{"formula": "cubic TiOs2Be", "sg": "#225", "xc": "DFT-PBEsol", "calculated density [g/cm3]": 14.19, "energy relative to the most stable decomposition products [meV/atom]": 257, "total DOS at the Fermi energy [per eV per atom]": 1.05}
{"formula": "cubic GeSi4Se6", "sg": "#216", "xc": "DFT-r2SCAN", "calculated density [g/cm3]": 3.62}
{"formula": "tetragonal HfMn2Co4Si", "sg": "#123", "xc": "DFT-r2SCAN", "calculated density [g/cm3]": 9.34, "energy relative to the most stable decomposition products [meV/atom]": 58, "cohesive energy (E_coh) [eV per atom]": 4.91, "total DOS at the Fermi energy [per eV per atom]": 0.27}
{"formula": "cubic Bi3Ti3O11", "sg": "#201", "xc": "DFT-r2SCAN", "calculated density [g/cm3]": 7.86, "energy relative to the most stable decomposition products [meV/atom]": 49, "cohesive energy (E_coh) [eV per atom]": 5.38, "total DOS at the Fermi energy [per eV per atom]": 0.30}
{"formula": "tetragonal SrPb4SeS4", "sg": "#87", "xc": "r2SCAN+rVV10", "calculated density [g/cm3]": 6.90, "energy relative to the most stable decomposition products [meV/atom]": 17, "cohesive energy (E_coh) [eV per atom]": 3.96}
{"formula": "orthorhombic BaPbHf2Ge3O12", "sg": "#19", "xc": "DFT-r2SCAN", "calculated density [g/cm3]": 6.46, "energy relative to the most stable decomposition products [meV/atom]": 35, "cohesive energy (E_coh) [eV per atom]": 5.89}
{"formula": "orthorhombic Ba4InO", "sg": "#63", "xc": "r2SCAN+rVV10", "calculated density [g/cm3]": 5.16, "energy relative to the most stable decomposition products [meV/atom]": 27, "cohesive energy (E_coh) [eV per atom]": 3.57, "total DOS at the Fermi energy [per eV per atom]": 0.20}
{"formula": "monoclinic CuGa3P2S2", "sg": "#6", "xc": "DFT-r2SCAN", "calculated density [g/cm3]": 4.24, "energy relative to the most stable decomposition products [meV/atom]": 35, "cohesive energy (E_coh) [eV per atom]": 3.72}
{"formula": "cubic Ca4PtGa12", "sg": "#229", "xc": "DFT-r2SCAN", "calculated density [g/cm3]": 6.08, "energy relative to the most stable decomposition products [meV/atom]": 99, "cohesive energy (E_coh) [eV per atom]": 3.30, "total DOS at the Fermi energy [per eV per atom]": 0.39}
{"formula": "NaCl-type scandium monosulfide", "observed": "density = 3.66 g/cm³ (x-ray)", "xc": "DFT-r2SCAN", "calculated density [g/cm3]": 3.61, "energy relative to the most stable decomposition products [meV/atom]": 15, "total DOS at the Fermi energy [per eV per atom]": 0.51}
{"formula": "Si19C4", "sg": "P-43n", "xc": "DFT-r2SCAN", "calculated density [g/cm3]": 2.26, "energy relative to the most stable decomposition products [meV/atom]": 290, "cohesive energy (E_coh) [eV per atom]": 4.99}
{"formula": "monoclinic La2HfTiO4N2", "sg": "#7", "xc": "DFT-r2SCAN", "calculated density [g/cm3]": 7.51, "energy relative to the most stable decomposition products [meV/atom]": 17, "cohesive energy (E_coh) [eV per atom]": 7.03}